vdW-DF2 gives Sn(NMe2)4 adsorbed on bare Ir(111) (coverage 0.98 × 10¹⁴ cm⁻², molecular state) (remark: partly dissociated, with a bond stretched by over 18%; at best metastable, as a reacted form is lower in r2SCAN+rVV10) a shortest bond from adsorbate N to surface Ir of 2.18 Å.